Task: estimate the revPBE result for trigonal Sn7Si5 (P3m1) (-3% isotropic strain within the (0001) plane).
Answer: density of states within about 0.4 eV of the Fermi level 0.162 states/eV per atom